| compound | case | theory | remark | ΔETS (vs. separated reactants) [eV] | activation barrier relative to the adsorbed state [eV] | increase in TS energy caused by the inhibitor, relative to the uninhibited surface, each at its best site [eV] | E(adsorbed products) − E(separated reactants) [eV] |
|---|---|---|---|---|---|---|---|
| amorphous SiO2 surface bearing 4.1 OH groups per nm² | reaction O-H* + RuO4 → O-RuO3(OH)* at a full inhibitor layer of 2,2,6,6-tetramethyl-3,5-heptanedione (enol) (bound by Hthd + OH* → C11H19O2* + H2O; 1.4 per nm²), less one molecule per cell,, A = 1.45 nm² per cell | r2SCAN+rVV10 | not checked against measurements; one patch of a glass that a learned potential made; the slab has a lower form | 0.66 | 1.27 | 0.02 | 0.48 |